| Formula | Space group | Theory | Result |
|---|---|---|---|
| Co3O5F | P2/m | r2SCAN+U | partial DOS of Co 3d states at E_F per eV and Co atom 0.27; partial DOS of O 2p states at E_F per eV and O atom 0.29; partial DOS of F 2p states at E_F per eV and F atom 0.014 |
| Mo3Al4Ge2 | C2, no. 5 | r²SCAN | partial DOS of Mo 4d states at E_F per eV and Mo atom 0.79; partial DOS of Al 3p states at E_F per eV and Al atom 0.083; partial DOS of Ge 4s states at E_F per eV and Ge atom 0.015; partial DOS of Ge 4p states at E_F per eV and Ge atom 0.056 |
| Ti2NbMo3 | Cmmm, no. 65 | r²SCAN | partial DOS of Ti 3d states at E_F per eV and Ti atom 1.23; partial DOS of Nb 4d states at E_F per eV and Nb atom 0.69; partial DOS of Mo 4d states at E_F per eV and Mo atom 1.35 |
| La2CoGe3 | P6/mmm, no. 191 | r²SCAN | partial DOS of La 5d states at E_F per eV and La atom 0.58; partial DOS of La 4f states at E_F per eV and La atom 0.056; partial DOS of Co 3d states at E_F per eV and Co atom 0.97; partial DOS of Ge 4s states at E_F per eV and Ge atom 0.008; partial DOS of Ge 4p states at E_F per eV and Ge atom 0.11 |
| TiNb | P21/m, no. 11 | r²SCAN | partial DOS of Ti 3d states at E_F per eV and Ti atom 1.40; partial DOS of Nb 4d states at E_F per eV and Nb atom 1.06 |
| BaCoIn6 | P4/mmm, no. 123 | r²SCAN | partial DOS of Ba 5d states at E_F per eV and Ba atom 0.31; partial DOS of Co 3d states at E_F per eV and Co atom 0.30; partial DOS of In 5s states at E_F per eV and In atom 0.039; partial DOS of In 5p states at E_F per eV and In atom 0.21 |
| ScCoPtAl | F-43m | r²SCAN | partial DOS of Sc 3d states at E_F per eV and Sc atom 0.39; partial DOS of Co 3d states at E_F per eV and Co atom 0.20; partial DOS of Pt 5d states at E_F per eV and Pt atom 0.12; partial DOS of Al 3p states at E_F per eV and Al atom 0.22 |
| La2Pd2Te | P4/mbm, no. 127 | r2SCAN+rVV10 | partial DOS of La 5d states at E_F per eV and La atom 0.45; partial DOS of La 4f states at E_F per eV and La atom 0.052; partial DOS of Pd 4d states at E_F per eV and Pd atom 0.064; partial DOS of Te 5s states at E_F per eV and Te atom 0.010; partial DOS of Te 5p states at E_F per eV and Te atom 0.076 |
| SrPd2Sn4 | Pnma, no. 62 | r²SCAN | partial DOS of Sr 4d states at E_F per eV and Sr atom 0.26; partial DOS of Pd 4d states at E_F per eV and Pd atom 0.24; partial DOS of Sn 5s states at E_F per eV and Sn atom 0.13; partial DOS of Sn 5p states at E_F per eV and Sn atom 0.36 |
| TiNbP | Pnma, no. 62 | r²SCAN | partial DOS of Ti 3d states at E_F per eV and Ti atom 0.77; partial DOS of Nb 4d states at E_F per eV and Nb atom 0.46; partial DOS of P 3p states at E_F per eV and P atom 0.075 |
| AmSeS | P21/c, no. 14 | r²SCAN | partial DOS of Am 6d states at E_F per eV and Am atom 0.11; partial DOS of Am 5f states at E_F per eV and Am atom 2.12; partial DOS of Se 4p states at E_F per eV and Se atom 0.36; partial DOS of S 3p states at E_F per eV and S atom 0.42 |
| Nb3Rh2Ir | P4/mmm | r²SCAN | partial DOS of Nb 4d states at E_F per eV and Nb atom 0.96; partial DOS of Rh 4d states at E_F per eV and Rh atom 0.44; partial DOS of Ir 5d states at E_F per eV and Ir atom 0.40 |
| Sc4GePSe2 | P2/m, no. 10 | r²SCAN | partial DOS of Sc 3d states at E_F per eV and Sc atom 0.42; partial DOS of Ge 4s states at E_F per eV and Ge atom 0.002; partial DOS of Ge 4p states at E_F per eV and Ge atom 0.079; partial DOS of P 3p states at E_F per eV and P atom 0.044; partial DOS of Se 4p states at E_F per eV and Se atom 0.048 |
| Sr5Ge2Bi2 | Cmce, no. 64 | r2SCAN+rVV10 | partial DOS of Sr 4d states at E_F per eV and Sr atom 0.075; partial DOS of Ge 4s states at E_F per eV and Ge atom 0.001; partial DOS of Ge 4p states at E_F per eV and Ge atom 0.18; partial DOS of Bi 6s states at E_F per eV and Bi atom 0.001; partial DOS of Bi 6p states at E_F per eV and Bi atom 0.28 |
| Ta2NbTe4Se2 | P3m1 | r2SCAN+rVV10 | partial DOS of Ta 5d states at E_F per eV and Ta atom 0.76; partial DOS of Nb 4d states at E_F per eV and Nb atom 1.47; partial DOS of Te 5s states at E_F per eV and Te atom 0.006; partial DOS of Te 5p states at E_F per eV and Te atom 0.14; partial DOS of Se 4p states at E_F per eV and Se atom 0.13 |
| Hf3NiCu2 | Cmmm | r²SCAN | partial DOS of Hf 5d states at E_F per eV and Hf atom 1.40; partial DOS of Ni 3d states at E_F per eV and Ni atom 0.62; partial DOS of Cu 3d states at E_F per eV and Cu atom 0.21 |
| Mn2IrSi | I-4m2, no. 119 | r²SCAN | partial DOS of Mn 3d states at E_F per eV and Mn atom 0.56; partial DOS of Ir 5d states at E_F per eV and Ir atom 0.30; partial DOS of Si 3p states at E_F per eV and Si atom 0.22 |
| LaZrZn2 | P4/mmm, no. 123 | r²SCAN | partial DOS of La 5d states at E_F per eV and La atom 1.27; partial DOS of La 4f states at E_F per eV and La atom 0.13; partial DOS of Zr 4d states at E_F per eV and Zr atom 0.91; partial DOS of Zn 3d states at E_F per eV and Zn atom 0.012 |
| Rh4Zn3Ga | P4/mmm | r²SCAN | partial DOS of Rh 4d states at E_F per eV and Rh atom 0.53; partial DOS of Zn 3d states at E_F per eV and Zn atom 0.018; partial DOS of Ga 4s states at E_F per eV and Ga atom 0.040; partial DOS of Ga 4p states at E_F per eV and Ga atom 0.17 |
| Ce3Tl | Pm-3m, no. 221 | r²SCAN | partial DOS of Ce 5d states at E_F per eV and Ce atom 0.58; partial DOS of Ce 4f states at E_F per eV and Ce atom 1.84; partial DOS of Tl 6s states at E_F per eV and Tl atom 0.006; partial DOS of Tl 6p states at E_F per eV and Tl atom 0.18 |
| BaAg2P4 | Fddd, no. 70 | r²SCAN | partial DOS of Ba 5d states at E_F per eV and Ba atom 0.074; partial DOS of Ag 4d states at E_F per eV and Ag atom 0.015; partial DOS of P 3p states at E_F per eV and P atom 0.080 |
| YMgNiPd | F-43m, no. 216 | r²SCAN | partial DOS of Y 4d states at E_F per eV and Y atom 0.89; partial DOS of Ni 3d states at E_F per eV and Ni atom 0.59; partial DOS of Pd 4d states at E_F per eV and Pd atom 0.16 |
| HfVCr | Imma, no. 74 | r²SCAN | partial DOS of Hf 5d states at E_F per eV and Hf atom 1.25; partial DOS of V 3d states at E_F per eV and V atom 1.46; partial DOS of Cr 3d states at E_F per eV and Cr atom 0.98 |
| LaMg5Ni | Cmcm, no. 63 | r²SCAN | partial DOS of La 5d states at E_F per eV and La atom 0.82; partial DOS of La 4f states at E_F per eV and La atom 0.068; partial DOS of Ni 3d states at E_F per eV and Ni atom 0.28 |
| Nd2Re3B6 | C2/c | r²SCAN | partial DOS of Nd 5d states at E_F per eV and Nd atom 0.35; partial DOS of Re 5d states at E_F per eV and Re atom 0.87; partial DOS of B 2p states at E_F per eV and B atom 0.12 |
| LaRh2Pt | R-3m | r²SCAN | partial DOS of La 5d states at E_F per eV and La atom 0.19; partial DOS of La 4f states at E_F per eV and La atom 0.039; partial DOS of Rh 4d states at E_F per eV and Rh atom 0.60; partial DOS of Pt 5d states at E_F per eV and Pt atom 0.29 |
| Ba3MgIn | Cmcm, no. 63 | r²SCAN | partial DOS of Ba 5d states at E_F per eV and Ba atom 0.62; partial DOS of In 5s states at E_F per eV and In atom 0.020; partial DOS of In 5p states at E_F per eV and In atom 0.73 |
| FePt2Zn | I4/mmm, no. 139 | r²SCAN | partial DOS of Fe 3d states at E_F per eV and Fe atom 0.30; partial DOS of Pt 5d states at E_F per eV and Pt atom 0.10; partial DOS of Zn 3d states at E_F per eV and Zn atom 0.007 |
| Ba8Pd2As | P-1, no. 2 | r2SCAN+rVV10 | partial DOS of Ba 5d states at E_F per eV and Ba atom 0.57; partial DOS of Pd 4d states at E_F per eV and Pd atom 0.060; partial DOS of As 4s states at E_F per eV and As atom 0.015; partial DOS of As 4p states at E_F per eV and As atom 0.25 |
| MgNbRhIr | F-43m | r²SCAN | partial DOS of Nb 4d states at E_F per eV and Nb atom 1.01; partial DOS of Rh 4d states at E_F per eV and Rh atom 1.16; partial DOS of Ir 5d states at E_F per eV and Ir atom 0.68 |
| BaSn4Sb2 | R-3m | r2SCAN+rVV10 | partial DOS of Ba 5d states at E_F per eV and Ba atom 0.29; partial DOS of Sn 5s states at E_F per eV and Sn atom 0.064; partial DOS of Sn 5p states at E_F per eV and Sn atom 0.35; partial DOS of Sb 5s states at E_F per eV and Sb atom 0.026; partial DOS of Sb 5p states at E_F per eV and Sb atom 0.17 |
| Zr5Ru4Rh | P4/mmm, no. 123 | r²SCAN | partial DOS of Zr 4d states at E_F per eV and Zr atom 0.33; partial DOS of Ru 4d states at E_F per eV and Ru atom 0.27; partial DOS of Rh 4d states at E_F per eV and Rh atom 0.49 |